Simulation summary

## bilayer of GaSe-type GaInS2 (S-In-Ga-S from the bottom) on ZrS2 in AbC AccA stacking, atomic planes listed from the bottom, A/B/C for anions, layers strained to share one in-plane unit cell
DFT (LDA) results
remark: not checked against measurements
interlayer distance between facing atomic planes: 2.828 Å
electrostatic potential difference (vacuum above minus vacuum below): 422.0 mV
interlayer shear phonon frequency with the layers treated as rigid: 18.0 1/cm
rigid-layer LBM frequency: 37.6 1/cm

## (110)-oriented SrTiO3/SrHfO3 perovskite superlattice, cation planes per layer: 3 and 1, stress: zero, space group: P21, axes: pseudocubic with a ≤ b
PBEsol on r²SCAN+rVV10 geometries results
remark: not checked against measurements
mean Sr Born charge Z* parallel to a: 2.49 e
⟨Z*bb⟩ of Sr: 2.59 e
average c-axis Born charge of strontium: 2.53 e
mean Ti Born charge Z* parallel to a: 6.64 e
⟨Z*bb⟩ of Ti: 6.67 e
average c-axis Born charge of titanium: 6.04 e

## a-InGaO (In:Ga = 2:1), Ga atom (bonded to 5 O; 3.74 Å from the defect) at an O vacancy (charge +2; the missing O was bonded to 2 In and 2 Ga; nearest metals In at 2.1 Å, Ga at 2.2 Å, In at 2.2 Å, Ga at 2.5 Å and Ga at 3.7 Å)
HSE06 on r²SCAN geometries results
remark: such values missed their lab check; a learned potential made the glass
C_Q(⁷¹Ga): 11.6 MHz

## the gas-phase dissociative ionization e⁻ + AsMe2(tBu) → AsMe2 + tBu⁺ + 2 e⁻
CCSD(T)//ωB97X-D3(BJ) results
remark: not checked against measurements
thermodynamic threshold (T = 0 K): 9.33 eV

## H/Si0.75Ge0.25(001)-(2×1) (covered except at the reacting site), band of the antisymmetric Si-H stretch of SiH3 bonded to Si (4 modes per cell) at the reacting site after the step Si2H6(g) → SiH3* + SiH3* (at the two atoms of one dimer (bare Si and bare Si)), lateral cell size 2.4 nm²
DFT-PBEsol results
remark: the product may have lower forms
average length of the stretching bonds: 1.501 Å

## monoclinic ZrO2 [P21/c], Ir_Zr, charge 0, spin 1/2, about C1 symmetry, nucleus: Zr with 7 O at 2.06 to 2.32 Å, 3.36 Å from the atom with the most spin
PBEsol on HSE06 geometries results
remark: hardly checked against measurements for such a metal; the isotropic part lacks core polarization
b(⁹¹Zr) (axial hf coupling, A∥ = a + 2b): -1.24 MHz

## MgZn7Se8 [F-43m], F_Se, ordered alloy, 16e site, first shell of 3 Zn and 1 Mg atoms, mean neighbour distance 2.47 Å
DD-RSH-CAM results
remark: this method missed its lab check
ε(+/-) − Ev: 2.52 eV
Ec − ε(+/-): 0.68 eV

## a-In–Ga–Zn–O with cation ratio In:Ga:Zn = 1:1:4, O atom (bonded to 1 In, 1 Ga and 1 Zn; 3.13 Å from the defect) at an O vacancy (charge 0; the missing O was bonded to 1 In, 1 Ga and 2 Zn; nearest metals Ga at 1.6 Å, Zn at 1.7 Å, In at 2.1 Å, Zn at 2.6 Å and Ga at 3.3 Å)
LAK on r²SCAN geometries results
remark: such values missed their lab check; a learned potential made the glass
¹⁷O NMR quadrupolar coupling parameter C_Q: 3.51 MHz

## low quartz (SiO2), Mg_Si-Mg_Si associate, energetically preferred configuration in each charge state
HSEsol results
remark: depends on the cell's size; not checked against measurements
pressure coefficient of the (0/-1) transition level relative to the valence band maximum: 67 meV/GPa
rate of change with pressure of EC − ET for the (0/-1) level: 37 meV/GPa

## a-GaZnO (Ga:Zn = 1:2), interstitial H (charge -1; with two electrons trapped on metals)
DFT-r2SCAN results
remark: not checked against measurements; a learned potential made the glass; with the core hole its sign may differ; some sites may ionize in a larger cell; some sites aren't minima in HSE06; most sites include a lasting rearrangement of the glass; most sites are probably less stable than at charge +1
site-to-site 1σ variation in the initial-state O 1s CLS for 32 sites, each an average over O within 4 Å of the defect other than hydroxyl O, relative to the same atoms without the defect: 0.13 eV

## alpha-GaN, Mn_Ga-F_i associate, charge 0, spin 3/2, about Cs symmetry, nucleus: Ga with 4 N at 1.94 to 1.98 Å, 3.22 Å from the atom with the most spin
DFT-HSE06 results
remark: the isotropic part lacks core polarization
smallest-magnitude principal value of the ⁶⁹Ga hyperfine tensor: 21.8 MHz
middle principal value of A(⁶⁹Ga) by magnitude: 22.1 MHz
⁶⁹Ga principal hyperfine coupling constant (largest in magnitude): 27.5 MHz

## gas-phase oxidative addition Pt(CH3)2(cod) + H2S → PtH(CH3)2(cod)(SH), cod: 1,5-cyclooctadiene
ωB97M-V//ωB97X-D3(BJ) results
remark: this method missed its lab check on transition metals' reaction enthalpies; the path may end in a higher isomer of the product
298 K reaction enthalpy: 25.6 kJ mol⁻¹
ΔG of reaction at 100 °C and 1 bar: 84.0 kJ mol⁻¹
ΔG of reaction at 200 °C and 1 bar: 99.8 kJ mol⁻¹
ΔG of reaction at 300 °C and 1 bar: 115.4 kJ mol⁻¹
ΔG of reaction at 400 °C and 1 bar: 130.8 kJ mol⁻¹